Calculated properties

Formula; Space group; Functional; Average distance from the Nd site to its 3 nearest neighbors [Å]
MnNdOTe2; C2/m; GGA-PBEsol; 2.355